First-principles data

With r²SCAN+rVV10, we obtain for the (10-12) surface of GeAs4Se7 in P-3m1 (ending in Se over AsSe) a surface relaxation Δz of the outer Se atoms (relative to the slab center, outward positive) of -0.07 Å.
Calculations on NbTe4 in No. 130 with r²SCAN+rVV10 yield a nearest-neighbour bond length d(Nb–Te) of 2.81 Å and a dNN(Te–Te) of 2.92 Å.
With HSE06, we obtain for the (101) surface of RbK2PdF5 in P4/mbm (ending in F (out of RbPdF) over F, K, K and F, from the bulk band edges) an electron affinity of 2.94 eV.
Calculations on Sc3SeS2 in No. 71 with r2SCAN yield a volume per atom of 18.6 Å^3/atom.
Calculations on dilute-limit Ga incorporation in CePd2Si2 in No. 139 with r2SCAN (remark: it replaces Si) yield an enthalpy of dissolution per solute atom at saturation of -0.19 eV and a ΔV of 3.4 Å³ per solute atom.
Calculations on θ-Al2O3 with r2SCAN yield a nearest-neighbour bond length d(Al–O) of 1.75 Å.
Calculations on SiAs in Cmc21 with r²SCAN+rVV10 yield a monolayer thickness excluding van der Waals radii of 4.80 Å, an interlayer spacing in the crystal of 7.10 Å and a nearest atom-pair distance across the interlayer gap of 3.79 Å.
With r2SCAN, we obtain for a Li dopant on a Zn site neighboring an O vacancy defect in InGaZnO4 in No. 10 (an ordered alloy) a pairing energy for Li_Zn′ + Vac_O^{••} → (Li_Zn–Vac_O)^{•} (isolated defects minus complex) of 0.89 eV and a pairing energy for Li_Zn′ + Vac_O^{×} → (Li_Zn–Vac_O)′ (isolated defects minus complex) of 0.06 eV.
Calculations on a neutral Pt vacancy in Pt5InP in P4/mmm (site 1a at 0 0 0, Pt-rich) with r2SCAN yield an energy of formation with atoms fixed at their unrelaxed positions of 0.87 eV and a change in net magnetisation of 0.0 μ_B.
Calculations on a NpAsSe(001) slab in No. 11 (terminated by Se over Np) with r2SCAN yield a work function φ of 5.00 eV.
Calculations on a Cu2MgGeSe4(101) slab in No. 121 (terminated by half a layer of Mg over Se) with r2SCAN yield an average surface energy of 0.52 J/m², a position of filled surface states above the valence band edge of 0.12 eV and an average isotropic surface stress (positive = tensile) of -0.5 N/m.
Calculations on a S dopant on a F site in α-CaF2 with r²SCAN with HSE06 band edges (remark: further charges may be stable) yield an E(3+/2+) - E_VBM of 2.24 eV, an E_CBM - E(3+/2+) of 7.21 eV, an E(2+/+) - E_VBM of 2.59 eV, an E_CBM - E(2+/+) of 6.86 eV, an E(+/0) - E_VBM of 3.64 eV and an E_CBM - E(+/0) of 5.81 eV.